First-principles data

Task: estimate the r2SCAN result for the (001) facet of Na1 Rb1 S2 Zn1 (C2/c, No. 15) (10.6 Å thick layer).
Answer: electron affinity 1.90 eV

Task: estimate the r2SCAN+rVV10 result for the (100) facet of Ag2 Ge1 Mg1 S4 (I-4, No. 82) (14.1 Å thick layer).
Answer: electron affinity 4.72 eV

Task: estimate the r2SCAN+D3(BJ) result for a sheet of BiSbTe3 (R3m) (2 layers) (remark: doubtful).
Answer: electron affinity 4.39 eV

Task: estimate the LAK result for the (11-20) facet of B2 P1 Sb1 (R3m, No. 160) (3.5 Å thick layer).
Answer: electron affinity 4.03 eV